Computed values

r2SCAN+rVV10 run on MoCl5(ads) on clean Rh(111), adsorbed without dissociation, 1.01/nm² (remark: the clean slab may have lower forms) finished: shortest bond length between an Mo atom of the adsorbate and an Rh atom of the surface = 2.42 Å, shortest bond length between an Cl atom of the adsorbate and an Rh atom of the surface = 2.36 Å, largest Δd(Mo-Cl) on adsorption = 0.354 Å